Simulation summary

## amorphous InGaZnO4 of low density (5.24 g/cm³), O atom (of a hydroxyl; neighbours In at 2.22 Å (which has 5 O), In at 2.25 Å (6 O), In at 2.30 Å (5 O); H at 0.969 Å; 0.97 Å from the defect) at interstitial H (charge +1; as a hydroxyl; nearest metals In at 2.6 Å, In at 2.7 Å, In at 2.7 Å, Zn at 2.7 Å and Zn at 3.6 Å)
r2SCAN with a full core hole results
remark: such values missed their lab check; a learned potential made the glass
shift of the onset of the O K-edge absorption (relative to the same atom without the defect): 2.14 eV
shift of the centroid of the O K-edge absorption (relative to the same atom without the defect): 0.88 eV